According to r2SCAN shifted to the HSE06 gap, danburite (CaSi2B2O8) has a n(0) of 1.62, an electronic dielectric constant of 2.61, a n at 589 nm of 1.63, a Δn(λ → ∞) of 0.002, a birefringence at 589 nm of 0.002 and a constringence of 89. In the lab, it shows a refractive index of 1.633 (danburite, at 589 nm) and a size of the birefringence of 0.006 (danburite, single crystal, at 589 nm).
At the DFT-r2SCAN level, Sr2AuGa (P21/m) shows a plasma energy of 2.84 eV, a √⟨v_F²⟩ of 3.93 ×10⁵ m/s, a product of resistivity and mean free path of 27.7 ×10⁻¹⁶ Ω m², a lowest Drude plasma frequency of 1.50 eV, a maximum Drude plasma frequency of 4.38 eV and a product of resistivity and electron mean free path along the most favourable axis of 12.9 ×10⁻¹⁶ Ω m².
At the DFT-r2SCAN level, LaMg4Sn2 (P42/mnm) shows a volume-normalized absorption cross section of a small nanosphere in water (400–700 nm) of 15 μm²/μm³ and a volume-normalized absorption cross section of a small nanosphere in water (700–1350 nm) of 5.3 μm²/μm³.
According to DFT-r2SCAN, Rh5IrGa6 (Immm) has an ε2^inter(3 eV) of 12 and an ε2^inter(5 eV) of 5.0.